{"formula": "orthorhombic Pb₃O₄ (red lead)", "sg": "Pbam", "case": "point defect P_Pb (site 1 of 2), substitution level 1/12", "xc": "SCAN+rVV10", "remark": "doubtful", "total spin magnetic moment of the cell [μ_B]": 0.333, "max. atomic spin moment m_s [μ_B]": 0.079}
{"formula": "rhombohedral InKSbH", "sg": "R3m", "case": "neutral point defect V_Sb, supercell size: 52 atoms", "xc": "r2SCAN+D4", "remark": "doubtful", "total spin magnetic moment of the cell [μ_B]": 0.500, "max. atomic spin moment m_s [μ_B]": 0.009}
{"formula": "rhombohedral NiSc₇Br₁₂", "sg": "R3̄", "case": "neutral point defect V_Br (site 1 of 2), supercell size: 40 atoms", "xc": "DFT-PBEsol", "remark": "doubtful: the moment doesn't fit the electron count, so bands are partly filled on this k-mesh", "total spin magnetic moment of the cell [μ_B]": 2.246, "max. atomic spin moment m_s [μ_B]": 0.436}
{"formula": "cubic SnCuCoTi", "sg": "F4̄3m", "case": "point defect As_Sn, substitution level 1/8", "xc": "DFT-PBEsol", "remark": "doubtful: the moment doesn't fit the electron count, so bands are partly filled on this k-mesh", "total spin magnetic moment of the cell [μ_B]": 0.780, "max. atomic spin moment m_s [μ_B]": 0.134}
{"formula": "orthorhombic CdCu₂SiS₄", "sg": "Pmn2₁", "case": "point defect Ta_Cd, substitution level 1/4", "xc": "r2SCAN+rVV10", "total spin magnetic moment of the cell [μ_B]": 1, "max. atomic spin moment m_s [μ_B]": 0.547}
{"formula": "M-type gadolinium tantalate", "sg": "C2/c", "case": "point defect La_Gd, substitution level 1/4", "xc": "SOGGA", "total spin magnetic moment of the cell [μ_B]": 21, "max. atomic spin moment m_s [μ_B]": 6.788}
{"formula": "K2Sb2SeTe3", "sg": "P1", "case": "neutral Se-on-Sb antisite (site 1 of 2), 32-atom cell", "xc": "r2SCAN+rVV10", "total spin magnetic moment of the cell [μ_B]": 1, "max. atomic spin moment m_s [μ_B]": 0.215}
{"formula": "triclinic Zn₃Rb₆PTe₅", "sg": "P1̄", "case": "long dopant–dopant distance", "xc": "r2SCAN+D3(BJ)", "total spin magnetic moment of the cell [μ_B]": 2, "max. atomic spin moment m_s [μ_B]": 0.461}